Crystal & Space group & System & Functional & Remark & Result \\
\hline
monoclinic SrMgB$_2$O$_5$ & P2$_1$/c, no. 14 & antisite Mg on the Sr sublattice & r²SCAN with HSE06 band edges & - & number of unpaired electrons in the +1 charge state 1; number of unpaired electrons in the 0 charge state 0.00; number of unpaired electrons in the -2 charge state 0.00 \\
3R-copper indium oxide & - & - & DFT-r2SCAN & - & d$_{NN}$(Cu–O) 1.83 angstrom; d$_{NN}$(In–O) 2.18 angstrom \\
monoclinic RbZn$_4$(BO$_3$)$_3$ & P2/c, no. 13 & Rb vacancy & r²SCAN with HSE06 band edges & further charges may be stable & ZPL (e⁻ capture at q = 0) 3.50 eV; lattice reorganization energy λ (e⁻ capture, initial q = 0) 0.99 eV; mean phonon energy E$_{ph}$ for capture of an electron by the 0 charge state 96 meV; classical electron capture barrier for charge state 0 1.61 eV; peak emission energy E$_{em}$ for electron capture at charge 0 (if radiative) 2.52 eV; FWHM at 300 K of the luminescence from electron capture by a centre of charge 0 0.74 eV \\
spinel CdSc$_2$Se$_4$ & - & antisite Cd on the Sc sublattice & DD-RSH-CAM & - & ε(0/−) − E$_v$ 0.04 eV; E$_c$ − ε(0/−) 1.66 eV \\
orthorhombic Sr$_5$Sn$_2$P$_6$ & Pbam, no. 55 & (110)-oriented surface, terminated by Sr over P, Sr and SnP$_2$ & r²SCAN+rVV10 & - & surface energy γ 0.9 J/m² \\
cubic cuprous oxide (Cu$_2$O) & Pn$\bar{3}$m, no. 224 & Cl–Zn defect pair (Cl$_{\mathrm{O}}$–Zn$_{\mathrm{Cu}}$) & DFT-HSE06 & the host may rearrange around Cl_O–Zn_Cu(-1) & total magnetic moment in charge state -1 1 Bohr magnetons \\
Ca2Ni12P7 & P-6 & (0001) surface, ending in CaNi6P3 over CaNi6P4 and, on the other side, ending in CaNi6P4 over CaNi6P3 & DFT-r2SCAN & - & averaged surface energy E$_{surf}$ 1.39 J/m²; mean direction-averaged surface stress (tensile positive) 1.3 N/m \\
β-SnSe & Cmcm & Sb on Sn's site & r²SCAN+rVV10 with HSE06 band edges & By its imaginary polar vibration the perfect crystal would distort at 0 K, and these numbers are for the undistorted form & ε(+/0) − E$_v$ 0.48 eV; E$_c$ − ε(+/0) 0.00 eV \\
triclinic CaGe$_2$O$_5$ & P$\bar{1}$, no. 2 & Ca-site Li & r²SCAN with HSE06 band edges & further charges may be stable & number of unpaired electrons in the 0 charge state 1; number of unpaired electrons in the -1 charge state 0.00 \\
monoclinic PbTi$_2$O$_6$ & C2/m, no. 12 & interstitial Ti & DFT-HSE06 & further charges may be stable & ε(+/0) − E$_v$ 2.22 eV; E$_c$ − ε(+/0) 0.00 eV \\
Cu4SnP10 & R3m & Cu migration by the vacancy mechanism, charge: 1, path: the easiest & HSE06 on a learned potential's paths & - & E$_m$ 1.06 eV \\
AuCu3-type YSn$_3$ & Pm$\bar{3}$m, no. 221 & (110)-oriented surface, terminated by half a layer of YSn over 2 Sn & DFT-r2SCAN & - & displacement of surface yttrium atoms away from the middle of the slab -0.47 angstrom; displacement of surface tin atoms away from the middle of the slab -0.10 angstrom \\